Formula; Symmetry; Theory; Result
Ge4H8N2S2; C2/c, No. 15; r2SCAN+rVV10; average distance from the Ge site to its 2 nearest neighbors 1.525 Å
Al2Si2TeSe; P2/m, No. 10; r2SCAN; calculated energy gap 1.29 eV
Pb3SeTe2; P-3m1, No. 164; SOGGA; mean atomic volume 31.2 Å³/atom
Au4AgGa; Cmmm; BLYP; mean atomic volume 18.9 Å³/atom